DFT results

When B3InN3P [#38] is calculated with HSE06 (remark: doubtful: it includes the strain energy of another functional's geometry), the formation energy is -0.30 eV per atom. We ran OFR2 on Ba2Pd3O5 [Cmmm] (at 15 GPa) and found that its density of states N(E) averaged over approximately E_F ± 0.2 eV is 0.552 states/eV per atom. When Ba4I2PtTe [#10] is calculated with r²SCAN, the ρ is 5.451 g/cm³, the mean nearest-neighbor separation is 3.291 Å, the a-axis lattice constant is 8.574 Å, the lattice parameter b is 4.750 Å, the c is 8.797 Å and the angle between the a and c axes of the conventional cell is 106.8 °. We ran r²SCAN on SrCaNb2O6 (strontium calcium niobium oxide) [#31] and found that its a-axis lattice constant is 7.980 Å, its lattice parameter b is 5.670 Å, its c is 5.616 Å, its ρ is 5.353 g/cm³, its mean nearest-neighbor separation is 2.123 Å and its minimum first-shell distance around Sr is 2.546 Å. We ran r²SCAN on CuGaSTe [#9] and found that its bulk modulus is 67 GPa. We ran PBEsol on BaV4O6 (barium vanadium oxide) [#123] and found that its C33 is 341.5 GPa, its C44 is 124.0 GPa, its VRH Poisson's ratio is 0.234, its polycrystalline longitudinal sound velocity is 8.064 km/s, its S-wave velocity of the polycrystalline material is 4.750 km/s and its Debye characteristic temperature from elastic data is 710.6 K. We ran HSE06 on MnCoSe2 (manganese cobalt selenide) [#115] (remark: doubtful) and found that its magnetization M is 0.50 μ_B/atom. We ran MACE-MPA-0 (machine-learned potential) on Y2ZrO3 (yttrium zirconium oxide) [#164] and found that its lowest Γ-point phonon frequency excluding acoustic modes (imaginary reported as negative) is 56.66 1/cm. We ran rVV10 on ZrPtS4 [P2/m] (-0.5% uniaxial strain along [001]) (remark: doubtful) and found that its hole conductivity effective mass (directional harmonic mean) is 0.583 m_e. We ran DD-PBE0 on Ge20H46N2O2Zn2 [P-1] and found that its calculated minimum direct band gap is 4.903 eV. When indium monoselenide [#58] is calculated with r²SCAN (remark: doubtful: it relaxed to a cell whose proportions differ from the given one's by over 8%), the median ħω of optical transitions is 3.812 eV. When CCu3S4 [#121] (+0.5% uniaxial strain along [001]) is calculated with r2SCAN-L (remark: doubtful: the average over energy may be far from the value at the Fermi level itself, and can even change the other way), the density of states N(E) averaged over approximately E_F ± 0.2 eV is 0.650 states/eV per atom. When NiCu6Ge [P-6m2] is calculated with r²SCAN, the formation energy is 0.02 eV per atom. When PbMg2Cl6 (lead magnesium chloride) [#162] is calculated with revTPSS, the calculated VBM–CBM gap is 4.39 eV. When La6Sn3O2 [I4/mmm] is calculated with TASK, the calculated VBM–CBM gap is 0.00 eV. When Ta3CrAl2C2 [P3m1] is calculated with SevenNet-l3i5 (machine-learned potential), the bulk modulus is 183 GPa. When BaSn3O4 (barium tin oxide) [#190] is calculated with MACE-MPA-0 (machine-learned potential) (remark: without LO-TO splitting), the ω_max(Γ) is 537 1/cm. When Nb3W2Mo3 [Immm] is calculated with HSE06, the formation energy is -0.13 eV per atom. We ran r²SCAN on NbSeTe3W [#156] and found that its density of states N(E) averaged over approximately E_F ± 0.4 eV is 0.462 states/eV per atom. When intermetallic Fe6TlSn [#123] (spins ferromagnetic) is calculated with PBEsol, the formation energy is 0.23 eV per atom. When intermetallic HfMnIrRh [#216] is calculated with LDA, the calculated VBM–CBM gap is 0.00 eV. When KFeAlH6 (potassium iron aluminum hydride) [#149] (on the lattice of KOsAlH6) is calculated with HSE06, the m_e* is 1.47 m_e. When AlIn2N2P [#156] is calculated with PET-OMAD-S (machine-learned potential), the lowest Γ-point phonon frequency excluding acoustic modes (imaginary reported as negative) is 32.90 1/cm. We ran HSE06 on Hf5Mn4Cu [P4/mmm] (+1.2% uniaxial strain along [110]) and found that its density of states N(E) averaged over approximately E_F ± 0.2 eV is 0.582 states/eV per atom, its spin polarization around the Fermi energy is -41.58 % and its highest spin moment of any atom is 3.421 Bohr magnetons.